formula; space group; case; method; remark; result; experiment
A15 AlNb₃; -; (221) face; r²SCAN+rVV10; -; electron work function 3.98 eV; -
tetragonal Zr₄LiN₅; I4/m; -; r²SCAN; -; magnetic moment 0.00 μB/atom; -
monoclinic NbLi₂OF₅; Cm; (010) face, atoms: as cut, against: InP; r²SCAN+rVV10; -; "ionization potential (semilocal DFT) 7.62 eV; depth of the conduction band minimum below the vacuum level in semilocal DFT 2.85 eV"; -
cubic AlNiGe; F4̄3m; (110) face, spin polarisation off; r²SCAN+rVV10; -; electron work function 4.79 eV; -
La3GdO6; Ia-3; -; HSE06; -; calculated minimum direct energy gap 4.64 eV; -
tetragonal CdHg₄Te₄Se; I4̄; -; HSE06; without spin-orbit coupling; calculated Eg 0.21 eV; -
monoclinic Sc₈As₃Se₄; C2/m; -; r²SCAN; -; V/N 21.2 Å³ per atom; -
W3Al2C; P4132; (310) surface; r²SCAN; -; surface energy σ 2.39 J/m2; -
trigonal HgSbP; P3m1; -; r²SCAN+rVV10; -; magnetic moment 0.00 μB/atom; -
orthorhombic Pd₂Ca₃P₃; Cmcm; -; r²SCAN; -; "G 42 GPa; elastic modulus 106 GPa"; -
orthorhombic FeZrSi; Pnma; -; r²SCAN+rVV10; -; "largest atom-resolved magnetic moment 2.32 Bohr magnetons; Js 0.51 T; absolute value of the spin polarization at EF 50 %"; -
diaspore (AlO₂H); Pnma; -; r²SCAN+rVV10; -; formation enthalpy -2.55 eV per atom; formation enthalpy = -1000 kJ/mol (α, orthorhombic, 298.15 K)
Cu2CdSiSeS3; Cm; -; HSE06; -; "calculated minimum direct energy gap 2.10 eV; calculated band-gap energy (incl. SOC) 2.08 eV"; -
tetragonal Be₃ZnSe₄; I4̄2m; (110) face; r²SCAN; -; surface energy σ 0.52 J/m2; -
triclinic Ga₄Ba₃O₉; P1̄; -; HSE06; -; magnetic moment 0.00 μB/atom; -
cubic Tc₂NbTi; Fm3̄m; (110) face; r²SCAN+rVV10; -; surface energy σ 3.19 J/m2; -